First-principles data

1. Mn2Rb7I11 in C2/c: r2SCAN+U D_calc 3.58 g/cm3, energy above the convex hull of competing phases 31 meV/atom
2. GeIr2O6 in P2/c: DFT (r2SCAN) D_calc 9.29 g/cm3, energy above the convex hull of competing phases 333 meV/atom, cohesive energy 4.81 eV atom⁻¹, total DOS at the Fermi energy 0.29 per eV per atom
3. Pd2CaBaO5 in Aem2: DFT (r2SCAN) D_calc 6.42 g/cm3, energy above the convex hull of competing phases 124 meV/atom, cohesive energy 4.62 eV atom⁻¹, total DOS at the Fermi energy 0.03 per eV per atom
4. copper metaborate in P-1: r2SCAN+U D_calc 4.45 g/cm3, energy above the convex hull of competing phases 79 meV/atom [expt.: CuB2O4 (tetragonal, I-42d): density 3.859 g/cm³]
5. GeTc2O6 in P-31m: DFT (r2SCAN) D_calc 6.80 g/cm3, energy above the convex hull of competing phases 56 meV/atom, cohesive energy 5.38 eV atom⁻¹
6. RuTi2O6 in P-31m: DFT (r2SCAN) D_calc 5.27 g/cm3, energy above the convex hull of competing phases 129 meV/atom, cohesive energy 6.12 eV atom⁻¹
7. CaNbO3 in Pnma: DFT (r2SCAN) D_calc 4.92 g/cm3, energy above the convex hull of competing phases 62 meV/atom, cohesive energy 6.47 eV atom⁻¹, total DOS at the Fermi energy 0.33 per eV per atom
8. Al4CoFe3 in I4/mmm: DFT (r2SCAN) D_calc 5.69 g/cm3, energy above the convex hull of competing phases 56 meV/atom, cohesive energy 4.40 eV atom⁻¹, total DOS at the Fermi energy 0.40 per eV per atom
9. MnHgS2 in I-42d: DFT (r2SCAN) D_calc 5.64 g/cm3, energy above the convex hull of competing phases 19 meV/atom, cohesive energy 3.06 eV atom⁻¹
10. Pb3O2 in Cmme: r2SCAN+rVV10 D_calc 9.87 g/cm3, energy above the convex hull of competing phases 118 meV/atom, cohesive energy 3.90 eV atom⁻¹, total DOS at the Fermi energy 0.17 per eV per atom
11. AlCo5Si2 in R-3m: DFT (r2SCAN) D_calc 7.31 g/cm3, energy above the convex hull of competing phases 9 meV/atom, cohesive energy 4.94 eV atom⁻¹, total DOS at the Fermi energy 0.63 per eV per atom
12. Cu2WBa in Pmma: DFT (r2SCAN) D_calc 8.10 g/cm3, energy above the convex hull of competing phases 83 meV/atom, cohesive energy 4.39 eV atom⁻¹, total DOS at the Fermi energy 0.50 per eV per atom
13. VRu3Ge2 in P4/nmm: DFT (r2SCAN) D_calc 10.25 g/cm3, energy above the convex hull of competing phases 39 meV/atom, cohesive energy 5.55 eV atom⁻¹, total DOS at the Fermi energy 0.24 per eV per atom
14. Sn2GaSb in R3m: r2SCAN+rVV10 D_calc 5.61 g/cm3, energy above the convex hull of competing phases 47 meV/atom, cohesive energy 3.25 eV atom⁻¹, total DOS at the Fermi energy 0.01 per eV per atom
15. ordered In0.5Ga2.5N2 in P3m1: DFT (r2SCAN) D_calc 6.40 g/cm3, energy above the convex hull of competing phases 27 meV/atom, cohesive energy 4.07 eV atom⁻¹, total DOS at the Fermi energy 0.08 per eV per atom
16. RuSF2 in P2_1: r2SCAN+rVV10 D_calc 5.04 g/cm3, energy above the convex hull of competing phases 117 meV/atom, cohesive energy 4.26 eV atom⁻¹, total DOS at the Fermi energy 0.09 per eV per atom
17. V2NbSe2 in I4/mmm: r2SCAN+rVV10 D_calc 6.63 g/cm3, cohesive energy 5.02 eV atom⁻¹, total DOS at the Fermi energy 0.64 per eV per atom
18. hafnyl nitrate in Pnma: r2SCAN+rVV10 D_calc 4.23 g/cm3, energy above the convex hull of competing phases 20 meV/atom, cohesive energy 4.93 eV atom⁻¹
19. WRuO6 in P4/m: r2SCAN+rVV10 D_calc 6.28 g/cm3, energy above the convex hull of competing phases 129 meV/atom, cohesive energy 5.53 eV atom⁻¹, total DOS at the Fermi energy 0.39 per eV per atom
20. copper(I) hexafluoroarsenate in R-3: DFT (r2SCAN) D_calc 4.06 g/cm3, energy above the convex hull of competing phases 94 meV/atom, cohesive energy 3.52 eV atom⁻¹
21. Co3Mn2Ge in R-3m: DFT (r2SCAN) D_calc 7.73 g/cm3, energy above the convex hull of competing phases 91 meV/atom, cohesive energy 4.24 eV atom⁻¹, total DOS at the Fermi energy 0.63 per eV per atom
22. aluminium phosphate in I-4: SCAN D_calc 2.22 g/cm3 [expt.: AlPO4 (trigonal, P3121): density 2.566 g/cm³ (293 K)]
23. Ru34SiO2 in P-3m1: DFT (r2SCAN) D_calc 11.66 g/cm3, cohesive energy 6.22 eV atom⁻¹, total DOS at the Fermi energy 0.758 per eV per atom
24. Sc2HgS4 in Fd-3m: DFT (r2SCAN) D_calc 4.43 g/cm3, energy above the convex hull of competing phases -8 meV/atom, cohesive energy 4.55 eV atom⁻¹
25. Fe6Ge2B in P-62m: DFT (r2SCAN) D_calc 7.96 g/cm3, energy above the convex hull of competing phases 22 meV/atom, cohesive energy 4.76 eV atom⁻¹, total DOS at the Fermi energy 0.51 per eV per atom
26. V2NbO6 in P-1: r2SCAN+U D_calc 4.34 g/cm3, energy above the convex hull of competing phases 14 meV/atom
27. Ge3As2Se3 in P1: r2SCAN+rVV10 D_calc 4.87 g/cm3, energy above the convex hull of competing phases 12 meV/atom, cohesive energy 3.50 eV atom⁻¹
28. RuSbTe4 in P2/m, spin polarization neglected: r2SCAN+rVV10 D_calc 7.23 g/cm3, cohesive energy 3.44 eV atom⁻¹, total DOS at the Fermi energy 0.337 per eV per atom
29. AlGaZnO4 in Imma: DFT (r2SCAN) D_calc 5.44 g/cm3, energy above the convex hull of competing phases 5 meV/atom, cohesive energy 5.20 eV atom⁻¹
30. MnMo in Fd-3m: DFT (PBEsol) D_calc 9.46 g/cm3, energy above the convex hull of competing phases 201 meV/atom, total DOS at the Fermi energy 0.81 per eV per atom
31. V3LaO6 in C222_1: r2SCAN+U D_calc 5.58 g/cm3, energy above the convex hull of competing phases 65 meV/atom
32. SnMgSe in Imm2: r2SCAN+rVV10 D_calc 4.25 g/cm3, energy above the convex hull of competing phases 67 meV/atom, cohesive energy 3.58 eV atom⁻¹, total DOS at the Fermi energy 0.05 per eV per atom